Simulation summary

| crystal | space group | functional | remark | result |
|---|---|---|---|---|
| AgInSeS | Cc | HSE06 + SOC | - | intrinsic electron or hole concentration at 900 K 1.4e+16 cm⁻³ |
| bismuth diselenide | C2/m | r2SCAN + SOC | The undoped crystal's own electrons and holes change the coefficient by 10 μV/K or more up to 10¹⁹ per cm³ at 600 K and up to 10²⁰ at 900 K, and the second set's often at heavier doping and lower temperature too. Those values, of which some even have their sign reversed, hang on the gap, and on giving electrons and holes the same relaxation time. r2SCAN usually makes a gap too narrow. HSE06 gives these bands a gap of 0.45 eV | intrinsic electron or hole concentration at room temperature 3e+16 cm⁻³; intrinsic electron or hole concentration at 600 K 2e+18 cm⁻³; intrinsic electron or hole concentration at 900 K 1.2e+19 cm⁻³ |
| Cu$_{2}$Al$_{2}$Te$_{3}$S | C2 | r2SCAN + SOC | - | intrinsic electron or hole concentration at 900 K 7.1e+15 cm⁻³ |
| W$_{3}$Se$_{2}$S$_{4}$ | P3m1 | HSE06 + SOC | - | intrinsic electron or hole concentration at 600 K 2.4e+15 cm⁻³; intrinsic electron or hole concentration at 900 K 1.3e+17 cm⁻³ |
| Ag$_{2}$InAlTe$_{4}$ | I-4 | r2SCAN + SOC | The undoped crystal's own electrons and holes change the coefficient by 10 μV/K or more up to 10¹⁸ per cm³ at 900 K, and the second set's often at heavier doping and lower temperature too. Those values hang on the gap, and on giving electrons and holes the same relaxation time. r2SCAN usually makes a gap too narrow. HSE06 gives these bands a gap of 1.32 eV | intrinsic electron or hole concentration at 600 K 1.3e+15 cm⁻³; intrinsic electron or hole concentration at 900 K 6.6e+16 cm⁻³ |
| InSbSe$_{3}$ | Cmc2$_{1}$ | r2SCAN + SOC | The undoped crystal's own electrons and holes change the coefficient by 10 μV/K or more up to 10¹⁸ per cm³ at 600 K and up to 10¹⁹ at 900 K, and the second set's often at heavier doping and lower temperature too. Those values, of which some even have their sign reversed, hang on the gap, and on giving electrons and holes the same relaxation time. r2SCAN usually makes a gap too narrow. HSE06 gives these bands a gap of 0.58 eV | intrinsic electron or hole concentration at room temperature 3.5e+15 cm⁻³; intrinsic electron or hole concentration at 600 K 6e+17 cm⁻³; intrinsic electron or hole concentration at 900 K 5.2e+18 cm⁻³ |
| ST12 germanium | - | r2SCAN + SOC | The undoped crystal's own electrons and holes change the coefficient by 10 μV/K or more up to 10¹⁸ per cm³ at 600 K and up to 10¹⁹ at 900 K, and the second set's often at heavier doping and lower temperature too. Those values hang on the gap, and on giving electrons and holes the same relaxation time. r2SCAN usually makes a gap too narrow. HSE06 gives these bands a gap of 0.93 eV | intrinsic electron or hole concentration at 600 K 5.2e+16 cm⁻³; intrinsic electron or hole concentration at 900 K 1.2e+18 cm⁻³ |
| BaPtGe | P2$_{1}$3 | r2SCAN + SOC | The undoped crystal's own electrons and holes change the coefficient by 10 μV/K or more up to 10²¹ per cm³ at 300 K, up to 10²¹ at 600 K and up to 10²¹ at 900 K, and the second set's often at heavier doping and lower temperature too. Those values hang on the overlap, and on giving electrons and holes the same relaxation time. HSE06 gives these bands no gap | intrinsic electron or hole concentration at room temperature 1e+21 cm⁻³; intrinsic electron or hole concentration at 600 K 1e+21 cm⁻³; intrinsic electron or hole concentration at 900 K 1.1e+21 cm⁻³ |
| AuSb2S2 | P21/m | r2SCAN + SOC | The undoped crystal's own electrons and holes change the coefficient by 10 μV/K or more up to 10²¹ per cm³ at 300 K, up to 10²¹ at 600 K and up to 10²¹ at 900 K, and the second set's often at heavier doping and lower temperature too. Those values hang on the overlap, and on giving electrons and holes the same relaxation time. r2SCAN can close a real gap. HSE06 gives these bands no gap | intrinsic electron or hole concentration at room temperature 3.4e+21 cm⁻³; intrinsic electron or hole concentration at 600 K 3.4e+21 cm⁻³; intrinsic electron or hole concentration at 900 K 3.4e+21 cm⁻³ |
| rock-salt PbTe | Fm-3m | HSE06 + SOC | - | intrinsic electron or hole concentration at room temperature 4.2e+16 cm⁻³; intrinsic electron or hole concentration at 600 K 1.4e+18 cm⁻³; intrinsic electron or hole concentration at 900 K 7.5e+18 cm⁻³ |
| dicopper oxide | Fd-3m | r2SCAN + SOC | The undoped crystal's own electrons and holes change the coefficient by 10 μV/K or more up to 10¹⁸ per cm³ at 900 K, and the second set's often at heavier doping and lower temperature too. Those values hang on the gap, and on giving electrons and holes the same relaxation time. r2SCAN usually makes a gap too narrow. HSE06 gives these bands a gap of 2.55 eV | intrinsic electron or hole concentration at 600 K 1.1e+15 cm⁻³; intrinsic electron or hole concentration at 900 K 1.1e+17 cm⁻³ |
| MnAlSi | I4mm | r2SCAN + SOC | The undoped crystal's own electrons and holes change the coefficient by 10 μV/K or more up to 10¹⁸ per cm³ at 600 K and up to 10¹⁹ at 900 K, and the second set's often at heavier doping and lower temperature too. Those values, of which some even have their sign reversed, hang on the gap, and on giving electrons and holes the same relaxation time. HSE06 gives these bands a gap of 2.00 eV | intrinsic electron or hole concentration at 600 K 1.3e+17 cm⁻³; intrinsic electron or hole concentration at 900 K 4.5e+18 cm⁻³ |
| Bi$_{3}$Te$_{2}$S | P-3m1 | HSE06 + SOC | - | intrinsic electron or hole concentration at room temperature 2e+19 cm⁻³; intrinsic electron or hole concentration at 600 K 8e+19 cm⁻³; intrinsic electron or hole concentration at 900 K 1.5e+20 cm⁻³ |
| Ba$_{2}$SrGa$_{2}$As$_{4}$ | C2/m | HSE06 + SOC | - | intrinsic electron or hole concentration at room temperature 4e+15 cm⁻³; intrinsic electron or hole concentration at 600 K 9.2e+17 cm⁻³; intrinsic electron or hole concentration at 900 K 7.6e+18 cm⁻³ |
| In$_{5}$As$_{3}$Se$_{3}$ | Pmm2 | r2SCAN + SOC | The undoped crystal's own electrons and holes change the coefficient by 10 μV/K or more up to 10¹⁹ per cm³ at 600 K and up to 10¹⁹ at 900 K, and the second set's often at heavier doping and lower temperature too. Those values, of which some even have their sign reversed, hang on the gap, and on giving electrons and holes the same relaxation time. r2SCAN usually makes a gap too narrow. HSE06 gives these bands a gap of 0.85 eV | intrinsic electron or hole concentration at room temperature 1.8e+15 cm⁻³; intrinsic electron or hole concentration at 600 K 2.9e+17 cm⁻³; intrinsic electron or hole concentration at 900 K 2e+18 cm⁻³ |
| L12 TiPt$_{3}$ | Pm-3m | HSE06 + SOC | - | intrinsic electron or hole concentration at room temperature 6.8e+20 cm⁻³; intrinsic electron or hole concentration at 600 K 7.5e+20 cm⁻³; intrinsic electron or hole concentration at 900 K 8.8e+20 cm⁻³ |